Simulation summary

Calculations on an ordered monolayer of the carboxylic acid C7H5F9O2 (R-COOH → RCOO* + ½ H2, R = 1H,1H,2H,2H-perfluorohexyl) on Al(111) (clean surface) (coverage 2.9 molecules nm⁻², 1 per surface cell) with optB88-vdW on rev-vdW-DF2 geometries (remark: not checked against measurements; a thicker slab binds a little more weakly) yield an energy of reaction per attached molecule starting from the unfunctionalised substrate and the gas (negative if downhill) of -2.59 eV.